Relaxed structures from a DFT study of the etch step ClF3(g) → ClF (on 1 O) + 2 F (each on 1 W) (ClF3 breaking its Cl-F bond) on bare monoclinic WO3(001)

They can include metastable forms and reference structures, such as a clean host or a free molecule. Learned potentials proposed many of the starting structures, and made any amorphous part.

A slab (ClF3O96W32), relaxed in r2SCAN+rVV10 with the first 64 atoms held:
132
Lattice="10.4162 0 0 -0.0416 10.4161 0 0 0 32.5" pbc="T T F"
O 4.424 1.112 6
O 9.318 1.441 6.007
O 9.612 6.32 6
O 4.089 6.649 6.007
W 4.149 1.048 7.661
W 9.277 1.123 7.662
O 8.126 4.812 7.746
O 2.88 4.854 7.699
W 4.048 6.331 7.662
W 9.336 6.256 7.661
O 2.897 10.02 7.746
O 8.067 10.062 7.699
O 2.665 2.281 7.782
O 5.561 5.127 7.781
O 7.852 7.489 7.782
O 0.332 10.335 7.781
O 7.856 2.3 8.171
O 0.109 2.528 8.24
O 5.28 2.561 8.194
O 0.368 5.108 8.168
O 2.628 7.508 8.171
O 5.297 7.737 8.24
O 0.051 7.769 8.194
O 5.555 10.316 8.168
W 1.564 3.659 8.407
W 6.673 3.763 8.408
W 6.751 8.867 8.407
W 1.444 8.971 8.408
O 9.296 0.739 9.964
O 3.805 1.02 9.976
O 4.067 5.947 9.964
O 8.992 6.228 9.976
O 1.916 3.687 10.095
O 6.723 4.072 10.104
O 7.103 8.895 10.095
O 1.494 9.28 10.104
W 4.215 0.994 11.665
W 9.344 1.102 11.664
O 0.459 2.131 11.727
O 5.624 2.179 11.666
O 8.207 2.538 11.728
O 0.05 4.708 11.725
W 9.402 6.202 11.665
W 4.115 6.31 11.664
O 5.646 7.339 11.727
O 0.395 7.387 11.666
O 2.979 7.746 11.728
O 5.237 9.916 11.725
O 3.039 2.491 12.233
O 5.211 4.751 12.222
O 2.626 5.152 12.223
O 8.226 7.699 12.233
O -0.018 9.959 12.222
O 7.813 10.36 12.223
W 1.601 3.622 12.293
W 6.707 3.693 12.293
O 7.883 5.107 12.284
W 6.788 8.83 12.293
W 1.478 8.902 12.293
O 2.654 10.315 12.284
O 4.554 1.029 13.857
O 9.432 1.367 13.868
O 9.741 6.237 13.857
O 4.203 6.575 13.868
O 6.745 3.249 13.975
O 1.199 3.592 13.989
O 1.515 8.456 13.974
O 6.383 8.797 13.986
W 9.466 0.908 15.546
W 4.148 0.995 15.546
O 3.067 4.713 15.548
W 4.241 6.12 15.547
O 8.244 9.924 15.534
O 2.712 2.127 15.584
O 8.326 4.674 15.629
O 5.748 5.081 15.608
W 9.338 6.205 15.562
O 7.911 7.344 15.611
O 3.098 9.877 15.603
O 0.514 10.286 15.607
O 7.97 2.079 16.117
O 5.291 2.493 16.105
O 0.493 5.117 16.126
O 2.748 7.286 16.12
O 0.079 7.699 16.122
O 5.666 10.338 16.116
O 0.133 2.437 16.183
W 6.826 3.506 16.172
W 1.535 3.616 16.163
O 5.323 7.647 16.181
W 1.608 8.718 16.173
W 6.718 8.836 16.172
O 9.444 0.499 17.712
O 3.81 0.957 17.741
O 4.248 5.732 17.724
O 9.048 6.171 17.763
O 1.989 3.564 17.853
O 6.85 3.862 17.874
O 7.132 8.839 17.86
O 1.682 9.117 17.864
W 9.52 0.825 19.406
W 4.152 0.982 19.432
W 4.313 6.054 19.418
O 0.173 4.659 19.464
W 9.383 6.227 19.475
O 0.471 7.312 19.467
O 0.491 2.022 19.583
O 5.629 2.081 19.615
O 8.328 2.303 19.637
O 5.689 7.261 19.607
O 3.125 7.52 19.68
O 5.316 9.931 19.662
W 1.57 3.619 20.045
O 2.802 5.015 20.049
O 8.271 7.598 19.989
O 0.141 9.875 20.043
O 3.061 2.349 20.066
W 6.921 3.475 20.145
O 5.374 4.688 20.077
O 8.047 4.955 20.057
W 1.683 8.672 20.149
O 2.823 10.182 20.15
O 7.991 10.245 20.11
W 6.769 8.823 20.156
F 9.906 6.104 21.555
O 1.166 3.599 21.738
O 6.925 3.176 21.811
O 1.602 8.337 21.798
O 6.498 8.707 21.818
Cl 9.815 4.478 22.706
F 8.501 5.146 23.406
F 9.734 3.143 23.671

A slab (ClF3O96W32), relaxed in r2SCAN+rVV10 with the first 64 atoms held:
132
Lattice="10.4162 0 0 -0.0416 10.4161 0 0 0 32.5" pbc="T T F"
O 4.424 1.112 6
O 9.318 1.441 6.007
O 9.612 6.32 6
O 4.089 6.649 6.007
W 4.149 1.048 7.661
W 9.277 1.123 7.662
O 8.126 4.812 7.746
O 2.88 4.854 7.699
W 4.048 6.331 7.662
W 9.336 6.256 7.661
O 2.897 10.02 7.746
O 8.067 10.062 7.699
O 2.665 2.281 7.782
O 5.561 5.127 7.781
O 7.852 7.489 7.782
O 0.332 10.335 7.781
O 7.856 2.3 8.171
O 0.109 2.528 8.24
O 5.28 2.561 8.194
O 0.368 5.108 8.168
O 2.628 7.508 8.171
O 5.297 7.737 8.24
O 0.051 7.769 8.194
O 5.555 10.316 8.168
W 1.564 3.659 8.407
W 6.673 3.763 8.408
W 6.751 8.867 8.407
W 1.444 8.971 8.408
O 9.296 0.739 9.964
O 3.805 1.02 9.976
O 4.067 5.947 9.964
O 8.992 6.228 9.976
O 1.916 3.687 10.095
O 6.723 4.072 10.104
O 7.103 8.895 10.095
O 1.494 9.28 10.104
W 4.215 0.994 11.665
W 9.344 1.102 11.664
O 0.459 2.131 11.727
O 5.624 2.179 11.666
O 8.207 2.538 11.728
O 0.05 4.708 11.725
W 9.402 6.202 11.665
W 4.115 6.31 11.664
O 5.646 7.339 11.727
O 0.395 7.387 11.666
O 2.979 7.746 11.728
O 5.237 9.916 11.725
O 3.039 2.491 12.233
O 5.211 4.751 12.222
O 2.626 5.152 12.223
O 8.226 7.699 12.233
O -0.018 9.959 12.222
O 7.813 10.36 12.223
W 1.601 3.622 12.293
W 6.707 3.693 12.293
O 7.883 5.107 12.284
W 6.788 8.83 12.293
W 1.478 8.902 12.293
O 2.654 10.315 12.284
O 4.554 1.029 13.857
O 9.432 1.367 13.868
O 9.741 6.237 13.857
O 4.203 6.575 13.868
O 6.742 3.244 13.974
O 1.201 3.588 13.987
O 1.514 8.46 13.979
O 6.392 8.792 13.987
W 9.471 0.914 15.548
W 4.152 0.987 15.548
O 3.072 4.714 15.547
W 4.248 6.118 15.546
O 2.718 2.124 15.599
O 8.329 4.665 15.611
O 5.754 5.082 15.597
W 9.344 6.188 15.563
O 7.92 7.338 15.637
O 3.098 9.873 15.602
O 8.256 9.922 15.55
O 0.521 10.29 15.614
O 7.969 2.076 16.115
O 5.29 2.493 16.116
O 0.501 5.124 16.113
O 2.746 7.29 16.122
O 0.081 7.703 16.127
O 5.675 10.338 16.095
O 0.132 2.441 16.181
W 6.825 3.502 16.168
W 1.544 3.614 16.172
O 5.323 7.647 16.176
W 1.604 8.714 16.17
W 6.725 8.832 16.174
O 9.459 0.529 17.722
O 3.838 0.918 17.739
O 4.256 5.724 17.714
O 9.077 6.119 17.767
O 1.985 3.576 17.854
O 6.868 3.878 17.864
O 7.104 8.85 17.868
O 1.677 9.113 17.876
W 9.51 0.836 19.419
W 4.198 0.979 19.426
W 4.298 6.035 19.411
O 0.477 7.312 19.438
W 9.411 6.188 19.479
O 5.664 2.073 19.556
O 8.341 2.322 19.632
O 0.178 4.669 19.569
O 3.113 7.539 19.598
O 0.498 2.018 19.66
O 5.664 7.253 19.658
O 5.316 9.922 19.727
O 8.271 7.597 19.937
O 5.371 4.667 20.043
O 0.142 9.861 20.023
O 3.107 2.338 20.066
W 6.929 3.489 20.144
W 1.592 3.584 20.142
O 2.812 5.036 20.079
O 8.036 4.971 20.078
W 1.692 8.691 20.055
O 2.808 10.178 20.138
O 7.994 10.25 20.106
W 6.795 8.789 20.172
F 9.784 6.225 21.596
O 1.599 8.271 21.739
O 6.884 3.161 21.8
O 1.309 3.559 21.808
O 6.574 8.675 21.842
Cl 0.814 6.616 22.918
F 0.205 5.4 23.815
F 1.998 6.925 24.024

A slab (ClF3O96W32), relaxed in r2SCAN+rVV10 with the first 64 atoms held:
132
Lattice="10.4162 0 0 -0.0416 10.4161 0 0 0 32.5" pbc="T T F"
O 4.424 1.112 6
O 9.318 1.441 6.007
O 9.612 6.32 6
O 4.089 6.649 6.007
W 4.149 1.048 7.661
W 9.277 1.123 7.662
O 8.126 4.812 7.746
O 2.88 4.854 7.699
W 4.048 6.331 7.662
W 9.336 6.256 7.661
O 2.897 10.02 7.746
O 8.067 10.062 7.699
O 2.665 2.281 7.782
O 5.561 5.127 7.781
O 7.852 7.489 7.782
O 0.332 10.335 7.781
O 7.856 2.3 8.171
O 0.109 2.528 8.24
O 5.28 2.561 8.194
O 0.368 5.108 8.168
O 2.628 7.508 8.171
O 5.297 7.737 8.24
O 0.051 7.769 8.194
O 5.555 10.316 8.168
W 1.564 3.659 8.407
W 6.673 3.763 8.408
W 6.751 8.867 8.407
W 1.444 8.971 8.408
O 9.296 0.739 9.964
O 3.805 1.02 9.976
O 4.067 5.947 9.964
O 8.992 6.228 9.976
O 1.916 3.687 10.095
O 6.723 4.072 10.104
O 7.103 8.895 10.095
O 1.494 9.28 10.104
W 4.215 0.994 11.665
W 9.344 1.102 11.664
O 0.459 2.131 11.727
O 5.624 2.179 11.666
O 8.207 2.538 11.728
O 0.05 4.708 11.725
W 9.402 6.202 11.665
W 4.115 6.31 11.664
O 5.646 7.339 11.727
O 0.395 7.387 11.666
O 2.979 7.746 11.728
O 5.237 9.916 11.725
O 3.039 2.491 12.233
O 5.211 4.751 12.222
O 2.626 5.152 12.223
O 8.226 7.699 12.233
O -0.018 9.959 12.222
O 7.813 10.36 12.223
W 1.601 3.622 12.293
W 6.707 3.693 12.293
O 7.883 5.107 12.284
W 6.788 8.83 12.293
W 1.478 8.902 12.293
O 2.654 10.315 12.284
O 4.554 1.029 13.857
O 9.432 1.367 13.868
O 9.741 6.237 13.857
O 4.203 6.575 13.868
O 6.744 3.259 13.978
O 1.205 3.586 13.988
O 1.514 8.465 13.977
O 6.391 8.795 13.988
W 9.465 0.92 15.55
W 4.158 0.99 15.549
O 8.256 9.927 15.549
O 2.717 2.124 15.613
O 3.074 4.713 15.552
O 8.326 4.677 15.642
O 5.748 5.092 15.63
W 4.234 6.129 15.55
W 9.35 6.2 15.561
O 7.916 7.342 15.629
O 3.1 9.879 15.619
O 0.518 10.299 15.626
O 7.965 2.085 16.109
O 5.29 2.499 16.098
O 0.502 5.128 16.104
O 2.742 7.291 16.113
O 0.075 7.709 16.116
O 5.679 10.342 16.1
O 0.128 2.448 16.184
W 6.82 3.513 16.176
W 1.542 3.616 16.174
O 5.32 7.656 16.181
W 1.601 8.727 16.182
W 6.726 8.831 16.174
O 9.442 0.542 17.731
O 4.219 5.763 17.735
O 3.872 0.94 17.754
O 9.105 6.153 17.762
O 1.969 3.593 17.862
O 6.839 3.839 17.886
O 7.124 8.843 17.865
O 1.668 9.098 17.88
W 9.512 0.851 19.427
W 4.286 6.069 19.432
W 4.185 0.945 19.45
W 9.415 6.174 19.471
O 0.494 2.032 19.634
O 0.154 4.666 19.598
O 0.472 7.295 19.569
O 5.683 7.252 19.633
O 5.659 2.062 19.709
O 8.333 2.336 19.674
O 3.119 7.549 19.706
O 5.328 9.911 19.682
O 7.999 4.991 20.011
O 8.29 7.6 19.967
O 3.105 2.357 20.05
W 1.617 3.583 20.145
O 5.349 4.678 20.067
O 2.796 5.041 20.089
O 0.136 9.886 20.053
O 7.988 10.262 20.112
W 6.898 3.493 20.151
W 1.669 8.692 20.182
W 6.818 8.786 20.163
O 2.816 10.206 20.155
F 9.672 6.127 21.697
O 6.984 3.316 21.845
O 1.305 3.518 21.809
O 1.612 8.389 21.84
O 6.554 8.676 21.828
Cl 9.15 4.691 22.836
F 10.366 5.215 23.726
F 8.853 3.499 23.936
